Simulation summary

| formula | system | functional | remark | result |
|---|---|---|---|---|
| a Si dangling bond (backed by three C) near the interface of SiO2 on the polar faces of 4H-SiC | 0.8 Å into the 4H-SiC from interface 1, the Si face, (0001), of 4H-SiC against SiO2, total charge +1, reaction: Si-H + H on an anion → bare Si + H2 | HISS | one path at one site in one model; the H2 is bound to the site; the same calculation in HSE06 missed its lab check | energy of the initial state relative to the neutral dangling bond alone, H2 in the gas and a hole at the valence edge of 4H-SiC -2.40 eV; energy of the transition state relative to the neutral dangling bond alone, H2 in the gas and a hole at the valence edge of 4H-SiC -1.35 eV; energy of the final state relative to the neutral dangling bond alone, H2 in the gas and a hole at the valence edge of 4H-SiC -1.76 eV |
| near-interface C dangling bond with three Si back-bonds at Al<sub>2</sub>O<sub>3</sub>/4H-SiC(0001) | 1.0 Å into the 4H-SiC from interface 2, the C face, (000-1), of 4H-SiC against Al2O3, total charge +1, reaction: among the atoms of C-H + H in a bond of the channel, a step that breaks C-Si, C-H and Si-H and forms C-H, C-Si and O-Al | DFT-HSE06 | one path at one site in one model; this method missed its lab check | energy of the initial state relative to the neutral dangling bond alone, H2 in the gas and a hole at the valence edge of 4H-SiC -2.11 eV; energy of the final state relative to the neutral dangling bond alone, H2 in the gas and a hole at the valence edge of 4H-SiC -1.66 eV |